digallium trisulfide (Ga2S3) (space group I41md, no. 109) / SevenNet-0 (machine-learned potential) / elastic tensor component C44: 15.64 GPa / Hill-averaged Poisson ratio: 0.265 / polycrystalline longitudinal sound velocity: 3.842 km s⁻¹ / polycrystalline transverse sound velocity: 2.171 km s⁻¹ / elastic Debye temperature θ_D: 244.0 K
Cd4 S5 Te3 Zn4 (space group P3m1, no. 156) / PBEsol / theoretical HOMO-LUMO gap: 0.000 eV
BaSrSi (space group Pnma), (100) surface, 4.2 Å film / HSE06 / ionization energy: 2.36 eV
Au1 Fe2 Rh1 (space group I4/mmm, no. 139), (100)-oriented surface, 5.7 Å film / AM05 / WF: 4.58 eV